Task: estimate the rev-vdW-DF2 result for the elementary step CH2CHCHCH* + * → CHCHCHCH* + H* on Mo(110) (remark: not checked against measurements).
Answer: reaction energy (each species adsorbed separately) -0.62 eV

Q: What does RPBE//r2SCAN+rVV10 give for the etch step (*Si)2(*SiBr)SiBr + H(g) → Si-H-Si, with the radical bridging the two atoms whose bond has parted (H• breaking the Si-Si dimer bond) on Si(100)-(2×1):Br with one Br on each dimer atom (1.18 nm² cell) (remark: not checked against measurements; its electronic state is in doubt)?
A: The reaction energy (from the separated reactants to the product) is -0.71 eV.

Task: estimate the rev-vdW-DF2//r2SCAN+rVV10 result for the reaction O-H* + Ta(NtBu)(NMe2)3 → O-Ta(NtBu)(NMe2)2* + HNMe2 (Ta(NtBu)(NMe2)3 = (tert-butylimido)tris(dimethylamido)tantalum) on a-SiO2 with a surface OH coverage of 4.1 per nm² (1.45 nm² cell) (remark: not checked against measurements; one patch of a glass that a learned potential made; the slab has a lower form).
Answer: reaction energy (from the separated reactants to the adsorbed products) -1.92 eV, reaction energy (from the separated reactants to the separated products) -1.25 eV, reaction energy (from the separated reactants to the separated products, with the surface annealed) -1.41 eV and desorption energy of the gaseous product 0.67 eV

Task: estimate the rev-vdW-DF2 result for the reaction Ti(CH3C(CH2)CH3)(N(CH3)2)2Cl* → Ti(N(CH3)2)2Cl* + CH3C(CH2)CH3* on Al-terminated γ-TiAl(110) (remark: this method puts whole depositions too far uphill).
Answer: reaction energy (each species adsorbed separately) -0.49 eV

Q: What does RPBE//r2SCAN+rVV10 give for the etch step XeF2(g) → 2 F (each on 1 Si) + Xe (on 1 Ni) (XeF2 breaking its Xe-F bond) on NiSi(010) surface without adsorbates (Pnma indexing, shortest axis b) (1.13 nm² cell) (remark: not checked against measurements; the surface is metastable, as it has a lower form)?
A: The reaction energy (from the separated reactants to the product) is -6.80 eV.

Q: What does r2SCAN+rVV10//rev-vdW-DF2 give for SiBr2Cl2* → SiBrCl2* + Br* on the Si-terminated tetragonal WSi2(112) surface (remark: not checked against measurements)?
A: The reaction energy (each species adsorbed separately) is -1.76 eV.

Q: What does RPBE//rev-vdW-DF2 give for the reaction Cu(hfac)* → Cu* + hfac* on Al-terminated θ-CuAl2(001) (hfac: hexafluoroacetylacetonate) (remark: this method puts whole depositions too far uphill; the surface itself rearranges)?
A: The reaction energy (each species adsorbed separately) is -0.18 eV.

Q: What does r2SCAN+rVV10 give for the reaction MoF6 → MoF5* + F* at a full inhibitor layer of aniline (bound by aniline → C6H6N* + ½ H2; 4.5 per nm²), less one molecule per cell, on clean TiN(100) surface (1.78 nm² cell) (remark: not checked against measurements)?
A: The reaction energy (from the separated reactants to the adsorbed products) is -6.14 eV.

Q: What does RPBE//rev-vdW-DF2 give for CH3O(ads) → CH3(ads) + O(ads) on Al-terminated Al3Ti(110) (remark: not checked against measurements)?
A: The reaction energy (each species adsorbed separately) is -0.98 eV.

Task: estimate the RPBE//rev-vdW-DF2 result for the reaction Al(CH3CH(CH2)CH3)3* + Co(tmeda)Cl2* → Al(CH3CH(CH2)CH3)3Cl* + Co(tmeda)Cl* on Al/Co-terminated CoAl(110) (tmeda: tetramethylethylenediamine) (remark: this method puts whole depositions too far uphill; may include the slab's own magnetism).
Answer: reaction energy (each species adsorbed separately) -0.52 eV

Q: What does HSE06-D3(BJ)//r2SCAN+rVV10 give for the reaction N-H* + Ru(EtCp)(NC4H4) → N-Ru(EtCp)* + pyrrole (Ru(EtCp)(NC4H4) = (ethylcyclopentadienyl)(pyrrolyl)ruthenium) on non-crystalline Si3N4 with 4.3 surface NH2 and 4.3 surface NH per square nanometer (1.16 nm² cell) (remark: not checked against measurements; its edge-sharing tetrahedra may be unusually reactive; one patch of a glass that a learned potential made; the slab has a lower form)?
A: The reaction energy (from the separated reactants to the adsorbed products) is 0.16 eV, the reaction energy (from the separated reactants to the separated products) is 1.42 eV and the desorption energy of the gaseous product is 1.26 eV.

Task: estimate the r2SCAN+rVV10//rev-vdW-DF2 result for the reaction SiH2Br* → SiHBr* + H* on Mo/Si-terminated tetragonal MoSi2(110) (remark: not checked against measurements).
Answer: reaction energy (each species adsorbed separately) -0.09 eV

Task: estimate the r2SCAN on r2SCAN+rVV10 geometries result for the reaction Al-N + HF → Al-F + H-N of one molecule with one Al-N bond in amorphous AlN (lowest found in a search over such bonds) (remark: the same calculation in r2SCAN+rVV10 missed its lab check on reaction energies; a learned potential made the glass; the search is unsure in glasses with a metal; the attacked bond doesn't fully break).
Answer: reaction energy (from the free gas and the empty glass, negative if favourable) -2.58 eV

Q: What does r2SCAN+rVV10 give for the reaction Si-O + H2O → Si-OH + H-O of one molecule with one Si-O bond in amorphous Na2Si2O5 (at one 1.58 Å bond picked as typical, with the attacked Si bonded to 4 O, and the leaving O to 1 Si and 3 Na at angles of 92°, 108° and 132° to the bond) (remark: this method missed its lab check on reaction energies; a learned potential made the glass; other bonds change too; the search is unsure in glasses with a metal; the attacked bond doesn't fully break)?
A: The reaction energy (from the free gas and the empty glass, negative if favourable) is -0.03 eV.

Task: estimate the r2SCAN+rVV10//rev-vdW-DF2 result for the reaction Ni(EtCp)2* → Ni(cyclo[C(CHCH3)CHCHCHCH])(EtCp)* + H* on Si-terminated NiSi2(111) (remark: this method puts whole depositions too far uphill).
Answer: reaction energy (each species adsorbed separately) -0.42 eV

Task: estimate the RPBE//rev-vdW-DF2 result for the reaction cyclo[C(CH3)(O)CHCHCHCH]* → (MeCp)* + O* on Ru(0001) (remark: not checked against measurements).
Answer: reaction energy (each species adsorbed separately) -1.21 eV